DFT results

At the DD-r2SCAN level, the F_As defect in zinc blende GaAs (net spin 0 μB at charge +2 and 1 μB at charge +1) (remark: one charge is never the lowest (negative U); such values missed their lab check) shows an emission bandwidth at 0 K for electron capture by a center of charge +2 of 0.11 eV.
According to RPBE on r2SCAN geometries, Zn impurity in MoN in Pnma, No. 62 (rich limits set by the pure elements or spontaneous vacancies, ignoring other compounds) (remark: not checked against measurements; the perfect host can distort, which makes this less sure; this route is in doubt) has a Q_int (equilibrium, Mo-rich, from the most stable site) of 7.36 eV and a Q_int (equilibrium, N-rich, from the most stable site) of 7.80 eV.
According to DFT (r2SCAN), fluorine-doped Ga2O3 in the α (R-3c) phase (F on 2.08% of O sites, 1.3×10²¹ F atoms per cm³) (periodic array of neutral dopants, at the undoped r2SCAN lattice, no spin-orbit coupling) (remark: the same calculation in HSE06 missed its lab check) has a calculated ΔEg (undoped host, same electron density, jellium background) of -0.018 eV, an electron optical mass in the jellium-doped pure host at equal carrier density of 0.437 m0 and a Drude plasma frequency of the pristine host with the same electron concentration and a uniform compensating background of 2.02 eV.
At the DFT (r2SCAN) level, Mo at the Σ5 (210)[001] symmetric tilt grain boundary in fcc Cu (1.17 solute atoms per nm²) (remark: this method missed its lab check) shows a solute segregation energy from its most stable site in bulk Cu to the most favourable segregation site (negative for exothermic segregation) of -0.39 eV.
At the DFT (PBEsol) level, the band of the antisymmetric C-H stretch of CH2 bonded to C and Ir (one mode per cell) at the reacting site after the step Pt(MeCp)Me3 → C9H15Pt* + H* (Pt(MeCp)Me3 dissociates at a C-H bond of the ring's methyl) on bare Ir(111) (1.0 nm² cell) (remark: not checked against measurements; the product may have lower forms) shows an infrared intensity I⊥ (per cell, field perpendicular to the surface plane) of 0.0 km/mol.
At the DFT (r2SCAN) level, a Ga atom (bonded to 5 O; 2.91 Å from the defect) at an O vacancy holding two H (charge +2; as one H on metal and a hydroxyl; the missing O was bonded to 3 Ga; nearest metals Ga at 1.9 Å, Ga at 2.3 Å, Ga at 2.5 Å, Ga at 2.7 Å and Ga at 2.9 Å) in non-crystalline Ga2O3 (remark: such values missed their lab check; a learned potential made the glass) shows a ⁷¹Ga QCC (C_Q) of 16.2 MHz and an electric field gradient asymmetry parameter of 0.59.
At the B3LYP-D4/C-PCM with no outer waters level, TiCl4(H2O)2⁻ (aq) (octahedral, doublet) shows a highest harmonic frequency of 3817 cm-1.
At the harmonic transition-state theory on optB88-vdW//rev-vdW-DF2 level, the reaction SiHCl3* → SiHCl2* + Cl* on Si-terminated PtSi(011) (axes b < a < c) precovered with 6.3 Cl per nm² (1.58 nm² cell) (remark: the same calculation in rev-vdW-DF2 missed its lab check on clean surfaces' barriers; the barrier may be too high, as the path starts above the reactants' lowest state; the surface itself rearranges) shows a base-10 logarithm of the forward reaction rate constant in s⁻¹ at 200 °C of -13.2, a base-10 logarithm of the forward reaction rate constant in s⁻¹ at 300 °C of -8.8, a base-10 logarithm of the forward reaction rate constant in s⁻¹ at 400 °C of -5.8 and a decadic logarithm of the reactive sticking coefficient at 300 °C in the absence of blocking by the layer of -21.3.
According to rev-vdW-DF2, CH2OH adsorbed on Rh(211) precovered with 5.6 Cl per nm² (1.07 nm² cell) (remark: this method missed its lab check on clean surfaces) has a reaction energy to form it from the gases CH4, H2O and H2 of 1.03 eV and an adsorption energy relative to that on the clean surface (positive = destabilized) of 0.47 eV.
At the optB88-vdW//rev-vdW-DF2 level, SiH2I2 adsorbed on a silicon-terminated TaSi2(10-12) slab precovered with 7.9 bromine atoms per nm² (1.53 nm² cell) (remark: the same calculation in rev-vdW-DF2 missed its lab check on clean surfaces; the surface itself rearranges; an adsorbed state may be short-lived; it may split as it lands; the layer has a lower arrangement that the search missed; may include a further rebuilding of the surface; it binds differently on the clean surface) shows an adsorption energy relative to that on the clean surface (positive = destabilized) of 0.56 eV.
At the DFT (PBEsol) level, a single Ag adatom at an A step (with a square microfacet) of Re(0001) (remark: the same calculation in r2SCAN+rVV10 missed its lab check on barriers) shows an activation energy for adatom hopping on the upper terrace of 0.116 eV, a step-edge diffusion barrier (hopping along the step's foot) of 0.391 eV, a step-down diffusion barrier via the hopping mechanism, relative to the upper-edge site of 0.303 eV and an EES (hopping), descent saddle relative to terrace saddle of 0.218 eV.
At the hybrid DFT (HSE06) level, the (F_O–In_Hf) defect complex in monoclinic HfO2 (charge -1, spin 1/2, on the O site with 3 Hf at a mean 2.08 Å, about C1 symmetry, nucleus: In with 6 O at 2.16 to 2.41 Å and 1 F at 2.28 Å, part of the defect and with the most spin) (remark: this charge is never the stable one; the sign means little, as η is near 1) shows an e²Qq/h of ¹¹⁵In of -103 MHz and an asymmetry parameter η of 1.
At the HSE06 on r2SCAN geometries level, an In atom (bonded to 5 O and 1 H; to 5 O without the defect; 2.08 Å from the defect) at an O vacancy holding one H (charge -1; as H on metal; the missing O was bonded to 3 In and 1 Zn; nearest metals In at 2.0 Å, In at 2.0 Å, Zn at 2.3 Å, In at 2.7 Å and Zn at 3.2 Å) in a-In–Ga–Zn–O with cation ratio In:Ga:Zn = 4:2:3 (remark: such values missed their lab check, which had only other elements; a learned potential made the glass; it may ionize in a larger cell; metals trap two of the electrons, and in HSE06 such forms are almost never as stable as charge +1) shows a ¹¹⁵In quadrupole coupling C_Q (eQV_zz/h) of 204 MHz.
At the LAK on r2SCAN geometries level, Zn-site-doped ZnO (P63mc, [V]/([V]+[Zn]) = 6.25%, N_V = 2.6×10²¹ cm⁻³) (periodic array of neutral dopants, at the undoped r2SCAN lattice, no spin-orbit coupling) (remark: not checked against measurements) shows a V share of the CB edge of 2.1 % and a conduction band edge spin splitting (minority minus majority) of 0.034 eV.
At the RPA@PBEsol//r2SCAN+rVV10 level, Mg_4 on monolayer h-BN (unreacted with the surface) (remark: a larger cell may hold a lower, longer shape; not checked against measurements; its convergence wasn't tested) shows a relative energy of the upright or heaped isomer with respect to the flat-lying isomer of -0.49 eV.
According to rev-vdW-DF2, an ordered monolayer of the carboxylic acid C11H5F17O2 (R-COOH → RCOO* + ½ H2, R = 1H,1H,2H,2H-perfluorodecyl) on bare WC(0001), ending in W (2.28 molecules per nm², 1 per cell) (remark: not checked against measurements) has a work function Φ of the uncoated substrate of 5.13 eV.